First-principles data

AgS2 [Pa-3]; r2SCAN+rVV10; ΔEf: -0.09 eV atom⁻¹
InB31N32 [Imm2]; HSE06+D3; ΔEf: -1.21 eV atom⁻¹